Relaxed structures from a DFT study of Mn on Al's site at the Al core of the 90° Shockley partial in AlAs (F-43m)

They can include metastable forms and reference structures, such as a clean host or a free molecule. Learned potentials proposed many of the starting structures, and made any amorphous part.

The defect in the dipole's cell (Al287As288Mn, charge +1, net moment 5 μB), relaxed in r2SCAN:
576
Lattice="19.6482 -19.728 0.0167 22.0094 19.728 -0.0284 0 0 16.0645" pbc="T T T"
Al 18.012 -12.735 0.008
As 10.99 -10.274 0.021
As 17.98 -10.271 0.006
Al 20.303 -9.452 0.005
As 20.34 -6.988 0.006
As 27.229 -6.995 0.004
Al 22.66 -6.161 0.003
Al 29.538 -6.211 0.025
Al 8.621 -6.135 0.011
As 8.541 -3.673 0.014
As 22.789 -3.696 0
As 29.605 -3.743 0.02
Al 3.838 -2.863 0.006
Al 18.201 -2.874 -0.002
As 3.515 -0.408 0.025
As 35.481 2.831 0.007
As 7.652 2.895 0
As 21.18 2.874 -0.006
Al 16.664 3.75 0.003
Al 23.515 3.715 -0.007
As 30.651 6.113 0.038
As 16.739 6.192 0.01
As 23.63 6.173 -0.001
Al 12.162 7.006 -0.012
Al 19.042 6.999 0.003
Al 25.962 6.988 0.005
Al 32.99 6.966 0.003
As 12.158 9.441 -0.003
As 19.066 9.452 0.008
As 26.001 9.453 0
Al 14.462 10.228 0.032
Al 21.368 10.283 -0.003
Al 28.329 10.276 0.01
As 21.332 12.745 -0.009
As 28.307 12.745 -0.007
Al 16.726 13.487 -0.002
Al 23.641 13.571 -0.013
Al 18.892 16.83 -0.025
Al 8.051 0.443 0.085
Al 30.634 3.632 0.099
As 14.434 12.672 0.077
Al 31.923 -3.017 0.232
Al 14.025 0.637 0.186
As 32.48 -0.609 0.745
Al 11.542 0.651 1.615
As 34.784 -0.616 1.747
As 12.269 -3.622 1.894
As 28.845 -0.471 1.943
Al 24.358 0.43 1.933
As 16.99 -16.845 2.007
Al 19.304 -16.016 2.009
As 19.181 -13.559 2.011
As 26.066 -13.513 1.994
Al 14.482 -12.766 2.017
Al 21.492 -12.736 2.01
As 14.478 -10.283 2.011
As 21.454 -10.277 2.01
As 28.335 -10.255 2.006
Al 16.814 -9.451 2.015
Al 30.652 -9.511 2.016
Al 9.828 -9.413 2.033
Al 23.76 -9.449 2.01
As 30.644 -7.079 2.019
As 16.855 -6.979 2.018
As 23.789 -6.991 2.009
As 9.842 -6.921 2.021
Al 19.194 -6.163 2.014
Al 26.096 -6.18 2.008
Al 12.197 -6.101 1.966
As 5.046 -3.671 2.025
As 19.325 -3.697 2.016
As 26.193 -3.718 2.002
Al 35.154 -3.047 2.017
Al 21.666 -2.862 2.003
Al 28.5 -2.93 2.018
Al 7.372 -2.796 2.05
Al 14.688 -2.849 1.99
As 22.001 -0.409 1.981
Al 4.661 0.429 2.042
Al 17.498 0.42 2.015
Al 39.343 0.432 1.955
As 4.236 2.872 1.998
As 17.748 2.873 2.009
As 24.685 2.878 1.991
As 10.963 2.994 1.958
Al 34.202 3.583 2.019
Al 20.061 3.707 2.007
Al 27.055 3.681 2.002
Al 6.49 3.772 1.972
Al 13.241 3.823 2.013
As 27.137 6.149 2.008
As 34.152 6.078 2.001
As 13.296 6.25 2.016
As 20.172 6.164 2.011
Al 8.706 7.038 1.974
Al 15.607 6.997 2.022
Al 22.484 7 2.009
Al 29.484 6.957 2.049
As 15.615 9.439 2.036
As 29.514 9.442 2.02
As 22.522 9.462 2.007
Al 17.912 10.257 2.017
Al 24.841 10.289 2.007
As 17.874 12.711 2.016
As 24.817 12.755 1.999
Al 20.164 13.55 2
Al 27.139 13.591 2.003
As 20.049 16.01 1.983
Al 22.338 16.851 1.977
As 22.022 19.308 1.957
Al 32.936 -6.302 2.126
As 15.184 -0.422 2.058
As 7.042 -0.343 2.159
As 31.766 2.782 2.154
As 32.893 -3.866 2.269
Al 31.077 0.413 2.477
As 11.846 -0.425 3.796
Al 11.193 -2.805 3.949
As 38.133 -0.422 3.908
Al 27.692 0.418 3.898
Al 35.75 0.417 3.882
As 20.447 -16.853 4.019
Al 22.745 -16.02 4.023
As 15.684 -13.569 4.019
As 22.631 -13.565 4.021
Al 18.011 -12.742 4.019
Al 24.925 -12.734 4.018
As 10.993 -10.285 4.033
As 17.982 -10.278 4.019
As 24.884 -10.284 4.019
Al 20.304 -9.456 4.018
Al 27.183 -9.48 4.016
Al 13.321 -9.419 4.018
As 20.342 -6.993 4.018
As 27.183 -7.043 4.019
As 13.345 -6.931 4.003
Al 29.499 -6.333 4.027
Al 22.659 -6.163 4.016
Al 15.699 -6.131 4.026
Al 8.686 -6.024 4.032
As 29.49 -3.914 4.01
As 36.29 -3.77 4.047
As 15.802 -3.658 4.038
As 22.781 -3.701 4.012
As 8.715 -3.503 4.035
Al 3.8 -2.875 4.019
Al 18.184 -2.858 4.024
Al 25.099 -2.876 4.007
As 3.452 -0.422 3.996
As 25.386 -0.419 3.977
Al 1.132 0.423 3.986
Al 20.893 0.423 4.017
As 28.207 2.84 4.033
As 14.332 2.88 3.99
As 21.198 2.875 4.01
As 35.46 2.858 4.006
As 7.561 3.023 4.002
Al 16.632 3.7 4.021
Al 23.53 3.711 4.003
Al 37.805 3.698 3.982
Al 9.85 3.819 3.997
As 16.723 6.155 4.027
As 23.644 6.174 4.011
As 9.854 6.256 3.974
Al 12.154 7.032 4.021
Al 19.028 6.978 4.02
Al 25.975 6.999 4.013
Al 32.992 6.952 4.017
As 19.056 9.433 4.02
As 12.151 9.466 4.022
As 26.022 9.471 4.011
Al 21.358 10.271 4.015
Al 28.354 10.313 4.02
As 21.32 12.73 4.008
As 28.363 12.801 4.006
Al 16.726 13.501 4.033
Al 23.626 13.557 4.003
As 23.505 16.016 3.989
Al 18.889 16.851 3.982
As 18.539 -0.41 4.062
Al 14.116 0.42 4.09
As 30.647 6.106 4.081
Al 14.467 10.215 4.051
As 14.451 12.649 4.093
Al 8.045 0.624 4.25
Al 30.62 3.625 4.15
Al 31.702 -3.041 4.271
As 31.184 -0.622 4.805
Al 10.348 0.623 5.395
As 28.87 -0.616 5.779
As 34.815 -0.48 5.924
Al 39.31 0.42 5.932
As 16.964 -16.854 6.022
Al 19.285 -16.025 6.027
As 19.169 -13.566 6.031
As 26.061 -13.518 6.04
Al 14.519 -12.731 6.03
Al 21.481 -12.743 6.031
As 14.497 -10.262 6.021
As 21.444 -10.284 6.03
As 28.336 -10.259 6.023
Al 23.75 -9.457 6.026
Al 30.646 -9.492 6.048
Al 9.831 -9.417 6.04
Al 16.829 -9.443 6.027
As 16.869 -6.978 6.024
As 23.773 -7.002 6.028
As 9.844 -6.924 6.034
Al 19.203 -6.161 6.026
Al 26.081 -6.208 6.029
Al 12.192 -6.082 6.028
As 26.153 -3.756 6.025
As 5.011 -3.707 6.018
As 19.334 -3.7 6.024
As 12.255 -3.592 6.035
Al 28.464 -3.036 6.007
Al 21.671 -2.864 6.023
Al 35.131 -2.944 6.037
Al 7.321 -2.817 6.022
As 22.005 -0.413 6.027
Al 4.475 0.415 6.044
Al 24.333 0.441 6.004
As 4.216 2.875 6.021
As 10.983 2.947 5.953
As 17.748 2.867 6.028
As 24.668 2.888 6.02
Al 13.266 3.746 6.003
Al 20.062 3.698 6.02
Al 27.024 3.703 6.019
Al 34.28 3.693 6.05
Al 6.481 3.763 6.031
As 13.291 6.193 6.01
As 20.172 6.159 6.025
As 27.128 6.165 6.028
As 34.201 6.156 6.024
Al 8.708 7.027 5.99
Al 15.595 6.981 6.037
Al 22.484 6.99 6.02
As 22.519 9.452 6.021
As 29.51 9.456 6.034
Al 17.911 10.241 6.03
Al 24.836 10.274 6.019
As 17.88 12.691 6.029
As 24.803 12.736 6.01
Al 20.163 13.553 6.014
Al 27.122 13.564 6.007
As 20.043 16.016 5.995
Al 22.332 16.855 5.994
As 22.014 19.314 5.964
As 30.642 -7.055 6.055
Al 32.945 -6.295 6.112
Al 14.665 -2.805 6.069
As 6.745 -0.416 6.064
Al 17.387 0.42 6.082
Al 29.473 6.978 6.064
As 15.611 9.426 6.056
As 32.912 -3.855 6.198
As 15.015 -0.359 6.205
As 31.946 2.833 6.173
Al 32.599 0.455 6.487
As 10.193 -0.43 7.646
Al 10.837 -2.803 7.939
Al 27.931 0.422 7.915
Al 35.972 0.397 7.887
As 20.44 -16.855 8.039
Al 22.737 -16.021 8.042
As 15.685 -13.562 8.043
As 22.635 -13.561 8.04
Al 18.011 -12.736 8.043
Al 24.924 -12.701 8.037
As 17.98 -10.271 8.04
As 24.899 -10.251 8.037
Al 20.303 -9.45 8.039
Al 13.327 -9.44 8.033
Al 27.206 -9.447 8.032
As 13.369 -6.966 8.013
As 20.34 -6.987 8.04
As 27.228 -6.994 8.038
Al 15.716 -6.153 8.036
Al 22.659 -6.159 8.037
Al 8.612 -6.144 8.043
As 36.283 -3.794 8.025
As 8.521 -3.687 8.034
As 15.845 -3.693 8.038
As 22.787 -3.694 8.034
Al 3.815 -2.871 8.034
Al 18.204 -2.871 8.039
Al 25.11 -2.861 8.027
As 25.544 -0.414 7.953
As 38.279 -0.433 7.975
Al 1.106 0.416 8.037
Al 7.919 0.402 8.023
Al 20.878 0.424 8.027
As 35.48 2.83 8.041
As 7.633 2.876 7.999
As 21.186 2.874 8.035
As 28.238 2.861 8.005
As 14.409 3.018 8.023
Al 23.517 3.714 8.03
Al 37.807 3.705 8.018
Al 9.877 3.791 7.955
Al 16.69 3.765 8.036
As 9.851 6.229 7.986
As 16.755 6.205 8.043
As 23.631 6.171 8.034
Al 12.158 6.998 8.016
Al 19.051 7.006 8.036
Al 25.962 6.985 8.038
Al 32.99 6.963 8.034
As 12.155 9.435 8.025
As 25.998 9.448 8.032
As 19.068 9.457 8.04
Al 21.369 10.283 8.029
Al 28.326 10.27 8.042
As 21.326 12.743 8.024
As 28.3 12.735 8.022
Al 16.724 13.486 8.031
Al 23.633 13.564 8.018
As 23.515 16.023 8.004
Al 18.892 16.83 8.009
As 10.992 -10.277 8.052
Al 29.538 -6.21 8.057
As 29.605 -3.742 8.052
As 3.442 -0.422 8.087
As 18.552 -0.426 8.053
Al 30.634 3.631 8.131
As 30.651 6.112 8.07
Al 14.458 10.225 8.064
As 14.432 12.67 8.109
Al 31.923 -3.017 8.264
Al 13.963 0.622 8.268
As 32.481 -0.609 8.776
Al 11.617 0.63 9.308
As 34.784 -0.617 9.781
As 12.248 -3.59 9.899
As 10.975 2.951 9.939
As 16.988 -16.846 10.046
As 19.18 -13.559 10.049
As 26.073 -13.533 10.027
Al 21.49 -12.736 10.048
As 14.478 -10.285 10.047
As 21.454 -10.277 10.045
As 28.337 -10.269 10.034
Al 16.814 -9.452 10.05
Al 30.651 -9.515 10.045
Al 23.76 -9.448 10.047
As 30.643 -7.082 10.05
As 23.788 -6.99 10.044
As 9.844 -6.925 10.046
Al 19.193 -6.163 10.049
Al 26.096 -6.18 10.042
Al 12.191 -6.076 9.986
As 5.028 -3.684 10.049
As 26.193 -3.718 10.035
Al 21.665 -2.861 10.04
Al 14.68 -2.822 10.023
As 28.845 -0.471 9.974
As 22.009 -0.41 10.025
Al 24.361 0.43 9.971
Al 39.34 0.431 10.004
As 4.242 2.87 10.026
As 17.748 2.867 10.05
As 24.686 2.878 10.028
Al 6.507 3.747 9.987
Al 20.056 3.703 10.047
Al 27.055 3.681 10.036
Al 13.233 3.818 9.997
As 27.137 6.148 10.042
As 34.151 6.078 10.034
As 13.296 6.248 10.039
As 20.172 6.162 10.045
Al 8.716 7.02 9.996
Al 15.605 6.998 10.049
Al 22.482 6.998 10.042
As 22.52 9.459 10.04
Al 17.911 10.258 10.049
Al 24.837 10.284 10.039
As 17.873 12.711 10.05
As 24.809 12.749 10.03
Al 20.163 13.55 10.034
Al 27.131 13.579 10.031
As 20.048 16.009 10.019
Al 22.337 16.85 10.014
As 22.017 19.307 10.024
Al 19.302 -16.016 10.05
Al 14.482 -12.767 10.052
Al 9.829 -9.416 10.062
As 16.856 -6.982 10.055
As 19.325 -3.699 10.055
Al 35.154 -3.048 10.051
Al 28.5 -2.93 10.05
Al 7.355 -2.832 10.07
As 7.011 -0.38 10.144
As 15.183 -0.413 10.132
Al 4.635 0.424 10.069
Al 17.48 0.411 10.082
Al 34.201 3.583 10.052
Al 29.484 6.956 10.082
As 15.615 9.44 10.067
As 29.514 9.441 10.052
Al 32.935 -6.304 10.158
As 31.765 2.782 10.187
As 32.893 -3.868 10.301
Al 31.077 0.413 10.508
As 11.546 -0.361 11.611
Al 11.153 -2.766 11.946
As 38.127 -0.423 11.95
Al 27.696 0.417 11.932
Al 35.746 0.417 11.918
Al 24.937 -12.744 12.049
Al 27.189 -9.489 12.045
Al 13.317 -9.41 12.046
As 27.185 -7.05 12.05
As 13.337 -6.919 12.026
Al 22.659 -6.163 12.049
As 29.491 -3.916 12.041
As 22.784 -3.703 12.045
As 8.704 -3.536 12.048
Al 25.101 -2.876 12.04
As 25.392 -0.42 12.012
Al 1.163 0.424 12.039
As 14.283 2.879 12.006
As 21.194 2.874 12.05
As 35.459 2.858 12.04
As 7.615 2.996 12.017
Al 16.594 3.689 12.04
Al 23.527 3.71 12.039
Al 37.804 3.698 12.018
Al 9.907 3.79 11.989
As 9.863 6.235 11.995
As 23.642 6.173 12.045
Al 12.155 7.032 12.041
Al 19.019 6.973 12.049
Al 25.973 6.997 12.047
Al 32.992 6.954 12.049
As 26.019 9.469 12.044
Al 21.357 10.27 12.048
As 21.322 12.731 12.041
As 28.356 12.794 12.035
Al 23.63 13.56 12.036
As 23.515 16.02 12.023
Al 18.889 16.851 12.017
As 20.464 -16.852 12.055
Al 22.764 -16.023 12.056
As 15.682 -13.569 12.054
As 22.639 -13.568 12.054
Al 18.01 -12.742 12.054
As 10.992 -10.284 12.065
As 17.982 -10.279 12.053
As 24.889 -10.292 12.05
Al 20.304 -9.457 12.052
As 20.343 -6.995 12.052
Al 29.5 -6.336 12.058
Al 15.695 -6.129 12.059
Al 8.68 -6.045 12.055
As 36.29 -3.77 12.081
As 15.791 -3.659 12.069
Al 3.813 -2.875 12.054
Al 18.175 -2.859 12.058
As 3.502 -0.418 12.066
As 18.547 -0.414 12.11
Al 13.902 0.425 12.051
Al 20.897 0.422 12.061
Al 8.119 0.6 12.124
As 28.209 2.84 12.066
As 16.713 6.148 12.055
As 30.647 6.106 12.114
As 19.054 9.43 12.052
As 12.151 9.466 12.052
Al 14.467 10.215 12.082
Al 28.35 10.308 12.052
As 14.451 12.649 12.125
Al 16.726 13.501 12.066
Al 30.62 3.625 12.183
Al 31.702 -3.042 12.303
As 31.185 -0.623 12.836
Mn 10.409 0.568 13.546
As 28.872 -0.618 13.812
Al 12.183 -6.067 14.047
As 12.223 -3.573 14.047
Al 28.465 -3.038 14.039
Al 7.369 -2.829 14.047
As 34.81 -0.481 13.956
Al 24.34 0.441 14.038
Al 39.317 0.422 13.965
As 4.256 2.877 14.05
As 10.955 2.963 14.006
Al 13.218 3.768 14.005
As 13.29 6.209 14.042
Al 8.727 7.017 14.015
As 24.813 12.747 14.043
Al 20.166 13.555 14.047
Al 27.136 13.577 14.04
As 20.05 16.019 14.028
Al 22.341 16.857 14.028
As 22.025 19.316 14
As 16.971 -16.853 14.054
Al 19.294 -16.025 14.059
As 19.172 -13.566 14.063
As 26.083 -13.534 14.065
Al 14.516 -12.727 14.062
Al 21.485 -12.745 14.062
As 14.493 -10.257 14.05
As 21.447 -10.285 14.062
As 28.342 -10.268 14.053
Al 23.753 -9.459 14.055
Al 30.65 -9.494 14.079
Al 9.83 -9.416 14.073
Al 16.827 -9.443 14.059
As 30.642 -7.057 14.088
As 16.867 -6.979 14.054
As 23.774 -7.004 14.059
As 9.841 -6.924 14.065
Al 32.945 -6.295 14.145
Al 19.202 -6.164 14.058
Al 26.083 -6.211 14.059
As 26.155 -3.759 14.056
As 5.04 -3.685 14.054
As 19.333 -3.704 14.054
Al 21.672 -2.867 14.055
Al 35.13 -2.944 14.069
Al 14.633 -2.818 14.09
As 6.978 -0.381 14.101
As 22.017 -0.418 14.061
Al 4.619 0.431 14.072
Al 17.336 0.424 14.086
As 17.715 2.866 14.053
As 24.67 2.887 14.053
Al 6.528 3.744 14.061
Al 20.042 3.696 14.05
Al 27.026 3.704 14.051
Al 34.279 3.695 14.082
As 20.164 6.157 14.056
As 27.128 6.166 14.061
As 34.199 6.158 14.056
Al 15.594 6.985 14.064
Al 22.479 6.991 14.052
Al 29.472 6.979 14.097
As 15.612 9.429 14.088
As 22.52 9.454 14.053
As 29.509 9.457 14.067
Al 17.912 10.243 14.061
Al 24.839 10.281 14.051
As 17.883 12.693 14.061
As 32.911 -3.855 14.23
As 14.913 -0.355 14.161
As 31.945 2.834 14.206
Al 32.596 0.456 14.52
As 10.382 -0.429 15.886
Al 27.934 0.422 15.948
Al 35.969 0.398 15.916
As 13.363 -6.959 16.036
Al 10.875 -2.831 16.024
As 18.535 -0.425 16.047
As 25.548 -0.416 15.986
As 38.274 -0.434 16
Al 20.87 0.424 16.044
As 28.239 2.86 16.037
Al 37.808 3.706 16.046
Al 9.889 3.822 15.994
As 9.854 6.252 16.039
As 23.533 16.033 16.037
As 20.456 -16.854 16.065
Al 22.755 -16.023 16.07
As 15.685 -13.56 16.072
As 22.643 -13.562 16.067
Al 24.931 -12.702 16.057
As 24.902 -10.252 16.063
Al 13.325 -9.435 16.062
Al 27.209 -9.449 16.06
Al 15.713 -6.154 16.063
As 36.284 -3.794 16.057
As 15.838 -3.69 16.056
Al 25.111 -2.863 16.057
Al 1.152 0.42 16.051
As 14.344 3.034 16.054
